Computed values

At the RPBE//r²SCAN+rVV10 level, the reaction C2H2(g) → C2H2* (addition to dangling bonds; one C atom bonds to each site) at two top atoms that face each other across a trough (bare Si and bare Si) on otherwise H-covered Si(110) (1.25 nm² cell) (remark: not checked against measurements; its electronic state is in doubt) shows an adsorption energy before reaction (negative if bound) of 0.08 eV. At the rev-vdW-DF2//r²SCAN+rVV10 level, the reaction O-Zr(NMe2)3* + H2 → O-ZrH(NMe2)2* + HNMe2 (co-reactant's ligand exchange; following O-H* + Zr(NMe2)4 → O-Zr(NMe2)3* + HNMe2; the grafted Zr is bonded to one O and one OH of the surface) on hydroxylated α-cristobalite SiO2(101) (single silanols, 4.9 OH/nm²) (simulation cell of area 1.63 nm²) (remark: not checked against measurements; the starting surface has a lower form) shows an adsorption energy before reaction (negative if bound) of -0.11 eV, a reaction energy (from the separated reactants to the separated products) of 1.27 eV, a reaction energy (from the separated reactants to the separated products, at the best site found) of 1.01 eV, a reaction energy (from the separated reactants to the adsorbed products, before desorption) of 0.33 eV and a desorption energy of the gaseous product of 0.93 eV. At the rev-vdW-DF2//r²SCAN+rVV10 level, the etch step (*Ge)Si(OH)3 + HF(g) → *GeH + SiF(OH)3(g) (HF breaking the last Si-Ge back bond) on H-terminated Ge(111) (one H per surface Ge atom) (in-plane cell area of 1.25 nm²) (remark: not checked against measurements) shows an adsorption energy before reaction (negative if bound) of -0.50 eV, a reaction energy (from the separated reactants to the separated products) of -0.97 eV, a reaction energy (from the separated reactants to the adsorbed products, before desorption) of -1.19 eV and a desorption energy of the gaseous product of 0.23 eV.